Calculated properties

formula  space group  system  functional  remark  result
reaction Rh(Me-amd)(CO)2* → Rh(Me-amd)(CO)* + CO* on Rh(111) precovered with 5.7 NH per nm²  -  1.57 nm² cell, Me-amd: N,N'-dimethylacetamidinate  r²SCAN+rVV10//rev-vdW-DF2  the same calculation in rev-vdW-DF2 missed its lab check on clean surfaces' barriers; the slab's lower magnetic state isn't used  barrier height from the adsorbed reactant to the transition state 0.27 eV; transition-state energy relative to the gas-phase reactant -2.59 eV; ETS(covered) − ETS(clean), both relative to the gas phase 1.37 eV
H3PO4-mediated hydrolytic cleavage of the silicon–hydrogen bond of SiH2(SiH3)-H (a molecular model of silicon) in water  -  3 additional explicit water molecules, 1 M etchant, direct pathway without adduct formation  PBE0-D3(BJ)/SMD//B3LYP-D4  this method missed its lab check; the change with temperature is unreliable  log10 k (Eyring, per bond, k in s⁻¹, 80 °C, 1 M etchant) -7.3; log10 k (Eyring, per bond, k in s⁻¹, 160 °C, 1 M etchant) -5.3
gas-phase ligand-exchange reaction Nb(CH3)2Cl3 + Al(CH3)3 → Nb(CH3)3Cl2 + Al(CH3)2Cl  -  -  r²SCAN-D4//ωB97X-D3(BJ)  not checked against measurements  H(products) − H(reactants) at 298 K -20.3 kJ/mol
alpha-GaN  -  Sn-on-Ga substitution complexed with a vacancy on the Ga sublattice, charge +1, spin 3/2, about Cs symmetry, nucleus: Ga with 4 N at 1.92 to 1.95 Å, 3.91 Å from the atom with the most spin, mean of 2 alike  PBEsol on HSE06 geometries  the ground state is unsure; the isotropic part lacks core polarization  isotropic hyperfine parameter a(⁶⁹Ga) -29.6 MHz; ⁶⁹Ga anisotropic hyperfine parameter b (A∥ = a + 2b) -0.67 MHz
the gas-phase dissociative ionization e⁻ + WHEt5 → WHEt4 + C2H5⁺ + 2 e⁻  -  -  r²SCAN-D4//ωB97X-D3(BJ)  not checked against measurements  thermodynamic threshold energy at 0 K 9.67 eV
amorphous indium gallium oxide with an atomic In:Ga ratio of 1:2  -  O atom (bonded to 1 In and 3 Ga; 3.64 Å from the defect) at an O vacancy (charge +2; the missing O was bonded to 2 Ga; nearest metals Ga at 2.2 Å, Ga at 2.7 Å, Ga at 2.9 Å, In at 3.4 Å and In at 3.5 Å)  LAK on r²SCAN geometries  such values missed their lab check; a learned potential made the glass  ¹⁷O NMR quadrupolar coupling parameter C_Q -4.14 MHz
O2 adsorbed on Ru(0001) precovered with 1.9 (MeCp) per nm²  -  1.59 nm² cell  r²SCAN+rVV10//rev-vdW-DF2  the same calculation in rev-vdW-DF2 missed its lab check on clean surfaces; an adsorbed state may be short-lived  ΔE_ads (negative for stable adsorption) -2.13 eV
reaction AlH3(N(CH3)3)* → AlH2(N(CH3)3)* + H* on Mo(110) precovered with 2.3 acac per nm²  -  1.75 nm² cell, acac: acetylacetonate  r²SCAN+rVV10//rev-vdW-DF2  the same calculation in rev-vdW-DF2 missed its lab check on clean surfaces' barriers; it may split as it lands; the layer has a lower arrangement that the search missed  barrier height from the adsorbed reactant to the transition state 0.07 eV
zinc-blende GaAs  -  Sn-on-Ga substitution complexed with a vacancy on the As sublattice, charge +1, spin 1/2, about Cs symmetry, nucleus: Ga with 3 As at 2.48 to 2.50 Å, with the most spin  DD-PBE0 on HSE06 geometries  this charge is never the stable one; the isotropic part lacks core polarization  isotropic hyperfine parameter a(⁶⁹Ga) 1847 MHz; ⁶⁹Ga anisotropic hyperfine parameter b (A∥ = a + 2b) 59.6 MHz
initially bare TaN(100) in its cubic phase, after F-for-N substitution of 5.2 N per nm² at 3 F per N  -  removal of one surface atom as Ta(g), 0.77 nm² supercell  r²SCAN+rVV10  not checked against measurements; a rebuilt layer, which a real surface needn't reach; an upper bound; r2SCAN+rVV10's magnetism here may be an artefact; the slab may be too thin; the starting surface has a lower form  lowest removal energy found among the sites, with any ligands supplied by the surface 8.74 eV
hydroxyl-terminated hexagonal La2O3(0001) with a surface OH density of 10.0 nm⁻²  -  reaction O-TaCl4* + H2O → O-TaCl3(OH)* + HCl (co-reactant's ligand exchange; following O-H* + TaCl5 → O-TaCl4* + HCl; the grafted Ta is bonded to two O of the surface; one surface proton has also moved), 1.20 nm² supercell  HSE06-D3(BJ)//r²SCAN+rVV10  not checked against measurements  net reaction energy including product desorption, from separated reactants to separated products 0.37 eV; reaction energy from separated reactants to separated products, best site found 0.29 eV; energy of reaction from isolated reactants to adsorbed products, before any product desorbs -0.11 eV; energy needed to release the adsorbed product into the gas phase 0.48 eV
Hf  No. 194  mode I cleavage on (0001), cut across the 2.52 Å interlayer gap  r²SCAN+rVV10 on r²SCAN geometries  not checked against measurements; r2SCAN probably overstates the clean faces' magnetism  ideal work of separation to form two surfaces relaxed with (1×1) periodicity 4.28 J/m²; rigid W_sep (both faces together, unrelaxed) 4.47 J/m²; ideal cleavage strength (rigid separation, estimated at the opening where the r2SCAN stress peaks) 22.5 GPa